Computed values

O7 Sc3 Ta1 (C2221), +1% biaxial strain in the (001) plane
functional: revTPSS
theoretical minimum direct energy gap: 3.553 eV

Ga1 O6 Sc3 (R3), +1% biaxial strain in the (0001) plane, other dimensions held
functional: SCAN
theoretical minimum direct energy gap: 4.889 eV

rock-salt SrSe (Fm-3m), +1.2% uniaxial strain along [001]
functional: GW (G₀W₀@PBE)
theoretical minimum direct energy gap: 4.110 eV
measured: unstrained SrSe (NaCl structure, Fm-3m): smallest direct gap = 4.47 eV (2 K, at X)

Ge1 Sb2 Se4, 2D sheet, -1.6% biaxial strain in its plane
functional: rev-vdW-DF2
theoretical minimum direct energy gap: 0.505 eV

ordered HfS0.25Se1.75 (P3m1)
functional: rev-vdW-DF2
theoretical minimum direct energy gap: 1.172 eV

O6 Si2 Zr1 (C222), +3% biaxial strain in the (010) plane
functional: GGA-PBEsol
theoretical minimum direct energy gap: 4.993 eV

Ga1 N3 Sc1 Y1 (P3m1), on the lattice of YScInN3
functional: GW (G₀W₀@LDA)
theoretical minimum direct energy gap: 2.484 eV

HfSnS2Se2 (P3m1)
functional: GW (G₀W₀@PBE)
theoretical minimum direct energy gap: 2.071 eV

double perovskite Ba2ZnMoO6
functional: GW (G₀W₀@PBEsol)
theoretical minimum direct energy gap: 3.716 eV

ordered In1.5Al0.5O3 (R3)
functional: PBE0@PBE
theoretical minimum direct energy gap: 4.143 eV

Al1 Ba2 Nb1 O6 (P4/mmm)
functional: GGA-PBEsol
theoretical minimum direct energy gap: 0.795 eV

CdHgZr2S6 (R32), -0.8% biaxial strain in the (0001) plane
functional: PBE0@PBE
theoretical minimum direct energy gap: 3.014 eV